Simulation summary

calcium tungsten oxide (CaWO$_{4}$) [C2/c], point defect Zr$_{\mathrm{Ca}}$, sublattice concentration 1/4 | GGA-PBEsol (remark: doubtful: it relaxed to a cell whose proportions differ from the given one's by over 8%) | net spin magnetization integrated over the cell: 1.109 μ_B | largest local spin magnetic moment μ$_{spin}$: 0.404 μ_B
BeS$_{4}$Zn$_{3}$ [P$\bar{4}$3m] | HSE | formation energy: -1.0 eV atom⁻¹
Mn$_{4}$N$_{3}$ [I4/mmm], point defect Cu$_{\mathrm{Mn}}$ (5-fold site), sublattice concentration 1/20 | GGA-PBEsol | ΔE$_{sub}$: 1.6 eV
Fe4Ni3Pt [I4/mmm] | PBEsol+DMFT | largest local d moment surviving at long times in the paramagnet: 2.206 μ_B | largest instantaneous d-electron local moment: 2.576 μ_B
AuCuZr, film with its surfaces parallel to the (100) planes, ~8 Å thick | GGA-PBEsol | unit cell dimension a: 3.408 Å | b lattice parameter: 8.613 Å | average distance from each atom to its closest neighbor: 2.703 Å | separation of the outermost nuclei along the surface normal: 6.629 Å
BIn$_{4}$Sb$_{5}$ [Cm], neutral point defect Vac$_{\mathrm{Sb}}$ (next to 4 In), 30-atom supercell | r²SCAN | average DOS within approximately ±0.4 eV of the Fermi level: 0.170 states/eV per atom
As$_{2}$Ga$_{3}$In$_{3}$N$_{4}$ [Cm], neutral point defect Vac$_{\mathrm{In}}$ (next to 3 N), 36-atom supercell | LDA | average DOS within approximately ±0.4 eV of the Fermi level: 0.116 states/eV per atom
U2RhC2 (uranium rhodium carbide) [I4/mmm, tetragonal], (001) surface plane, t_film = 12.3 Å | PBEsol+SOC | surface energy: 2.3 J/m2
Br$_{6}$GePb$_{2}$ [P$\bar{3}$1m] | HSE03 | theoretical lowest direct bandgap: 2.779 eV | hole effective mass m$_{h}$* harmonically averaged over directions: 0.952 m_0
BaGa$_{2}$Pd$_{2}$Y [P$\bar{3}$m1] | r2SCAN+SOC | average DOS within approximately ±0.2 eV of the Fermi level: 0.731 states/eV per atom
AgAl$_{3}$Y$_{4}$ (110) [P4/mmm], t$_{film}$ = 12.6 Å | LDA | average DOS within approximately ±0.2 eV of the Fermi level: 0.741 states/eV per atom
Ga5AlAsSb5 [P3m1], neutral Sb vacancy (site 4 of 5), 36-atom cell, from the pure elements | GGA-PBEsol (remark: doubtful) | E$_{f}$: 2.8 eV